Simulation summary

We ran DFT (r2SCAN) on ordered Sr$_{0.5}$Ca$_{0.5}$Zn (space group Pmc2$_{1}$, #26) and found that its lightness (L*) is 86, its a* (CIELAB colour) is -3, its CIELAB yellow-blue coordinate b* is 8 and its CIE 1976 a,b chroma is 8.
When Cu$_{3}$Ni (space group R$\bar{3}$m, #166) is calculated with DFT (r2SCAN), the lightness (L*) is 85, the a* (CIELAB colour) is 0.00, the CIELAB yellow-blue coordinate b* is 5 and the CIE 1976 a,b chroma is 5.